Calculated properties

At the r²SCAN level, a Zn atom (bonded to 4 O; 2.54 Å from the defect) at interstitial H (charge -1; as a hydroxyl; nearest metals Ga at 2.4 Å, Ga at 2.5 Å, Zn at 2.5 Å, In at 2.7 Å and In at 2.7 Å) in amorphous indium gallium zinc oxide with an atomic ratio of In:Ga:Zn = 3:2:1 (remark: such values missed their lab check; a learned potential made the glass; it may ionize in a larger cell; metals trap two of the electrons, and in HSE06 such forms are almost never as stable as charge +1) shows a ⁶⁷Zn quadrupolar coupling constant C_Q of 24.4 MHz and a quadrupole asymmetry parameter η of 0.79.
According to r²SCAN+rVV10, one He atom in CaMgSi2O6 in non-crystalline form (saddle point at a single cell's diffusion bottleneck, whose center is 1.92 Å from the closest atom of the guest-free glass, closest contact d(He–Ca) = 2.14 Å) (remark: a learned potential made the glass; bonds of the glass change; what the saddle joins is unconfirmed; the barrier is only a lower bound for its path) has a He Bader charge of -0.04 e, a largest single-atom displacement of the glass network of 1.52 Å, a strain energy stored in the glass of 0.34 eV and a host distortion energy retained after the gas is removed of 0.12 eV.
At the r²SCAN on r²SCAN+rVV10 geometries level, an O atom (in H2IO3Si; bonded to O and Si) of the adsorbed product of the step O-SiH2I* + O3 → O-SiHI(OOOH)* (earlier: SiH2I2 binds at O-H and loses I as HI) on α-cristobalite SiO2 (101) with silanol number αOH = 4.9 nm⁻² (single silanols) (adsorbed at a surface density of 0.61 × 10¹⁴ per cm²) (remark: the product may have lower forms) shows a Bader atomic charge q(O) in the electronic ground state of -0.83 e, a Bader atomic charge q(O) in the core-hole final state, hole charge counted of -0.47 e and an increase in the adsorbate's Bader electron population with the core hole (an overestimate of the charge transfer) of 0.10.
At the PW6B95-D3(BJ)//ωB97X-D3(BJ) level, the gas-phase abstraction Rh(EtCp)(CO)2 + OH → Rh(cyclo[C(CHCH3)CHCHCHCH])(CO)2 + H2O (remark: the same calculation in ωB97M-V missed its lab check on activation energies) shows a H(TS) − H(separated reactants) at 298 K on the doublet (S = 1/2) surface of -34.6 kJ/mol.
At the RPBE level, S diffusion along the coherent interface of Ir(111) with Ru(0001) (domain matching at 1:1 surface unit cells, 0° twist, Ru carrying strains of 0.5% and 0.5%) (remark: the same calculation in r2SCAN missed its lab check; an idealized interface) shows a segregation energy referenced to the solute's lowest-energy site in bulk Ir (negative values favor segregation) of -0.24 eV.
According to r²SCAN+rVV10, the band of the skeletal bend at C bonded to three C and Pt (mixed with the Pt-C stretch of CH bonded to two C, Ir and Pt; the lower in wavenumber of 2 such; one mode per cell) at the reacting site after the step Pt(MeCp)Me3 → C9H15Pt* + H* (Pt(MeCp)Me3 dissociates at a C-H bond of the ring's methyl) on p(2×2)-O on Ir(111) at a quarter monolayer in fcc hollows (simulation cell of 1.0 nm²) (remark: such values missed their lab check in r2SCAN+rVV10; the product may have lower forms) has a vibrational frequency in the harmonic approximation of 378 cm⁻¹ and a harmonic wavenumber after deuteration (H → D) of 363 cm⁻¹.
According to vdW-DF2, BCl3 adsorbed on bare Ru(10-10) (coverage 1.09 per nm², intact) (remark: at best metastable, as a reacted form is lower in r2SCAN+rVV10) has a min. d(B–Ru), adsorbate B to surface Ru of 2.20 Å.
According to HSE, an added P atom (bonded to 3 Si at 2.24 to 2.26 Å; 0.9 Å into the Si from the interface) at a Si dangling bond (backed by three Si, a centre of the Pb family) with P in place of the Si (charge 0; 0.9 Å into the Si from the interface) in a stack of Si(001)–Si4O5N2 interface (remark: one small model of the interface) has a ground-state P partial charge from intrinsic atomic orbitals of -0.38 e.
According to TASK, a Si vacancy near the HfO2/Si(001) interface (1.6 Å into the Si from interface 2, the lower (001) face of Si against HfO2, at a site bonded to 4 Si) (remark: one site in one model; a nearby site is lower; a lower state of another sort isn't counted; includes a wider rearrangement of the stack; not converged with the cell's size; a charge may be bound only by the small cell; the same calculation in HSE06 missed its lab check) has an effective correlation energy U_eff at charge state -1 of 0.92 eV.
At the r²SCAN+rVV10 level, a vanadium-for-Ge substitution in Ge4SeS3 in P-1 (chemically ordered alloy, 2i site, 3 S neighbors, mean bond length 2.44 Å) shows a shortest V–S bond length, q = +1 of 2.37 Å, a displacement of V from the lattice site in charge state +1 of 0.68 Å, a shortest V–S bond length, q = 0 of 2.47 Å and a displacement of V from the lattice site in charge state 0 of 0.74 Å.
At the DD-r²SCAN level, a Pd-for-Al substitution in wurtzite aluminum nitride (total magnetic moment 2 μB for q = -1 and 1 μB for q = -2) (remark: such values missed their lab check) shows a luminescence band width at 0 K for capture of an electron by the defect with charge -1 of 0.48 eV and an emission FWHM at 0 K for hole capture in charge state -2 of 0.49 eV.
According to GGA-PBEsol, the band of the O-H stretch of hydrogen-bonded OH bonded to three Al (4 modes per cell) at the reacting site before the step O-H* + HfCl4 → O-HfCl3* + HCl on hydroxylated α-Al2O3(1-102), with 4.1 terminal OH and 4.1 bridging OH per nm² (1.2 nm² cell) (remark: such values missed their lab check in r2SCAN+rVV10) has an intensity-weighted harmonic frequency ΣI_iω_i/ΣI_i of 2384 cm⁻¹.
At the RPBE level, tungsten (W) in Pm-3n (A15 crystal, shear plane (001), shear direction [010], cell otherwise free to relax) shows a true shear stress at a shear strain of 21% of 19.2 GPa, a true shear stress at a shear strain of 24.5% of 20.8 GPa, a true shear stress at a shear strain of 28% of 21.3 GPa, a true shear stress at a shear strain of 31.5% of 21.2 GPa, a true shear stress at a shear strain of 35% of 21.2 GPa and a true shear stress at a shear strain of 38.5% of 20.9 GPa.
At the HSE level, an O atom in an interstitial position near the boundary between orthorhombic Hf0.5Zr0.5O2(100) and amorphous SiO2 (3.0 Å into the orthorhombic Hf0.5Zr0.5O2 from interface 2, bonded to 1 Hf + 2 Zr at charge +1, bonded to 1 Hf + 2 Zr at charge -2) (remark: one site in one model; shallow levels aren't counted; includes a wider rearrangement of the stack; the defect moves or rebonds away from this site; its depth differs with its charge) shows a lowest-energy charge state with the Fermi level at the valence-band maximum of orthorhombic Hf0.5Zr0.5O2 of 1 e and a most stable charge state for EF at the conduction band minimum of orthorhombic Hf0.5Zr0.5O2 of -2 e.
At the rev-vdW-DF2 level, the reaction Si3H8* → SiH3SiH2SiH2* + H* on Si-terminated PtSi(011) (axes b < a < c) precovered with 3.8 CH3 per nm² (1.58 nm² cell) (remark: not checked against measurements) shows a ΔE of reaction with adsorbates at infinite separation of -1.33 eV.
At the HSE06 at r²SCAN's lattice level, a complex of substitutional B and an interstitial Mn atom in diamond cubic silicon (charge 0, Cs but nearly C3v symmetry, local vibrational mode: the highest of 3) shows a harmonic vibrational frequency (64-site supercell, single k-point) of 670 cm⁻¹.
At the HSE level, an O-site vacancy in bromellite (beryllia) (total magnetic moment 0 μB for q = +2 and 1 μB for q = +1) shows a (+2/+1) CTL above the VBM of 4.03 eV and a (+2/+1) CTL below the CBM of 5.53 eV.
At the transition-state theory on r²SCAN+rVV10 level, the etch step (*Ge)(*GeF)GeF2 + HCl(g) → (*Ge)GeClF2 + *GeHF (HCl breaking the Ge-Ge chain bond; once the site has reacted with 1 F2) on Ge(110) with a single fluorine atom chemisorbed on each first-layer germanium atom (in-plane cell area of 1.36 nm²) (remark: this method missed its lab check on barriers) shows a log10 reaction rate (s⁻¹ per free site, from gas, 1 Torr, 25 °C) of -12.8, a log10 reaction rate (s⁻¹ per free site, from gas, 1 Torr, 250 °C) of -5.8, a log10 reaction rate (s⁻¹ per free site, from gas, 1 Torr, 600 °C) of -2.0, a log10 of the rate constant in s⁻¹ for reaction from the adsorbed state at 25 °C of -9.4, a log10 of the rate constant in s⁻¹ for reaction from the adsorbed state at 250 °C of 0.1 and a log10 of the rate constant in s⁻¹ for reaction from the adsorbed state at 600 °C of 5.1.
According to r²SCAN+rVV10//rev-vdW-DF2, the reaction AlCl3* → AlCl2* + Cl* on Al/Co-terminated CoAl(110) precovered with 14.3 Al per nm² (0.91 nm² cell) (remark: the same calculation in rev-vdW-DF2 missed its lab check on clean surfaces' barriers; the slab's lower magnetic state isn't used; the clean surface's value is doubtful) has a ΔETS relative to the clean surface (gas-phase reference for both) of -0.28 eV.
According to LAK on r²SCAN geometries, an O atom (bonded to 4 In; 3.55 Å from the defect) at an O vacancy (charge +2; the missing O was bonded to 3 In and 1 Zn; nearest metals In at 2.2 Å, In at 2.4 Å, In at 2.4 Å, Zn at 2.9 Å and Ga at 3.5 Å) in amorphous indium gallium zinc oxide with an atomic ratio of In:Ga:Zn = 2:1:1 (remark: such values missed their lab check; a learned potential made the glass; includes a lasting rearrangement of the glass) has a nuclear quadrupole coupling constant C_Q of ¹⁷O of -1.91 MHz.
At the rev-vdW-DF2//r²SCAN+rVV10 level, the ligand transfer F* + SiHCl3 → Cl* + SiHFCl2, which hands Cl to a top La atom (originally bonded to 9 F) on LaF3 surface with (0001) orientation (cell area 1.33 nm²) (remark: not checked against measurements; other bonds change too) shows a ΔEr from the lowest-energy bound state found to the separated products of 0.56 eV.
At the r²SCAN level, a complex of a Ca-for-Y substitution and an O-site vacancy in bixbyite yttria (energetically preferred configuration in each charge state) (remark: not checked against measurements) shows a relaxation volume for q = -1, EF at the VBM of 4.2 Å3, a relaxation volume ΔV_rel of the -1 charge state, Fermi energy at the conduction band edge of -0.1 Å3, a biaxial strain coefficient of the defect formation energy ((001) plane, tensile positive), lowest value over all orientations, charge state -1, Fermi energy at the valence-band edge of -47 meV/%, a maximum dE_f/dε over defect orientations for biaxial tensile strain in the (001) plane, q = -1, EF at the VBM of -32 meV/%, a rate of change of the formation energy with uniaxial-stress tensile strain along [110], q = -1, Fermi energy at the valence band edge, lowest value over orientations of -30 meV/% and an upper limit over orientations of the formation energy vs. tensile strain slope, uniaxial stress along [110], charge -1, Fermi energy at the valence band edge of -2 meV/%.
According to rev-vdW-DF2, the band of the Al-O stretch of OH bonded to Al (mixed with the Al-O stretch of O bonded to Al, Ga and Zn; the higher in wavenumber of 2 such; one mode per cell) at the reacting site after the step O-AlMe(OiPr)* + H2O → O-Al(OH)(OiPr)* + CH4 (earlier: AlMe2(OiPr) monomer binds at O-H and loses Me as CH4) on a-InGaZnO4 with 6.9 surface OH sites per nm² (simulation cell of 1.2 nm²) (remark: not checked against measurements; one small patch, and a learned potential made the glass; the product may have lower forms) has an out-of-plane IR intensity per cell of 110 km/mol.
According to r²SCAN-D4/SMD//B3LYP-D4, the aqueous oxidation of the Si-H bond of Si(OSiH3)2(SiH3)-H (a cluster model of silicon's native oxide) by peracetic acid with HF (microsolvated by 3 additional waters, 1 M etchant with its components preassociated, oxidation via a stepwise route) (remark: this method missed its lab check) has a ΔGRC relative to isolated reactants (T = 25 °C) of 30.0 kJ/mol, a G_rel of the Si–O bond-forming, H-transfer transition state TS1 (25 °C, zero at separated reactants) of 57.9 kJ/mol, a Gibbs free energy change for forming the intermediate adduct from the separated reactants at 25 °C of 54.6 kJ/mol, a Gibbs energy of the second transition state relative to the separated reactants, H–O forms, Si–H breaks, O–O breaks and 2 H transfers, 25 °C of 56.8 kJ/mol and a ΔG of the product complex vs. separated reactants (25 °C) of -432.1 kJ/mol.